Calculated properties

Calculations on NH4MgBr3 in P63 with r2SCAN+rVV10 yield a quadrupole coupling size (Mg) of 0.897 MHz, a highest NQR line (Mg) of 0.269 MHz, a field gradient Vzz (Br) of -8.05 ×10²¹ V/m², a field gradient's asymmetry (Br) of 0.58, a quadrupole coupling size (Br) of 60.1 MHz and a highest NQR line (Br) of 31.7 MHz. With DFT-r2SCAN, we obtain for Au₂ZnAl in P4mm, No. 99 a quadrupole coupling size (Al) of 8.92 MHz and a highest NQR line (Al) of 2.68 MHz. With DFT-r2SCAN, we obtain for Co₂Ni₉Zn in P4/mmm, No. 123 a quadrupole coupling size (Zn) of 0.696 MHz and a highest NQR line (Zn) of 0.209 MHz. With DFT-r2SCAN, we obtain for SrCuSi₂ in Pnma, No. 62 a quadrupole coupling size (Cu) of 9.65 MHz and a highest NQR line (Cu) of 5.18 MHz. With DFT-r2SCAN, we obtain for SrCa₂Pd in Pnma, No. 62 a quadrupole coupling size (Ca) of 1.82 MHz, a highest NQR line (Ca) of 0.376 MHz, a field gradient Vzz (Pd) of 6.02 ×10²¹ V/m², a field gradient's asymmetry (Pd) of 0.35, a quadrupole coupling size (Pd) of 96.0 MHz and a highest NQR line (Pd) of 28.2 MHz. With DFT-r2SCAN, we obtain for ScMgB₄ in Immm, No. 71 a quadrupole coupling size (Mg) of 3.72 MHz, a highest NQR line (Mg) of 1.10 MHz, a field gradient Vzz (B) of 1.12 ×10²¹ V/m², a field gradient's asymmetry (B) of 0.32, a quadrupole coupling size (B) of 1.10 MHz and a highest NQR line (B) of 0.559 MHz. Calculations on LaCo₂Al in P6₃/mmc, No. 194 with DFT-r2SCAN yield a quadrupole coupling size (Co) of 65.8 MHz, a highest NQR line (Co) of 14.1 MHz, a field gradient Vzz (Al) of 4.52 ×10²¹ V/m², a field gradient's asymmetry (Al) of 0.00, a quadrupole coupling size (Al) of 16.0 MHz and a highest NQR line (Al) of 4.80 MHz. Calculations on SrLaCoO₄ in I4mm, No. 107 with r2SCAN+U yield a quadrupole coupling size (La) of 42.0 MHz, a highest NQR line (La) of 9.00 MHz, a field gradient Vzz (Co) of -0.56 ×10²¹ V/m², a field gradient's asymmetry (Co) of 0.00, a quadrupole coupling size (Co) of 5.73 MHz and a highest NQR line (Co) of 1.23 MHz.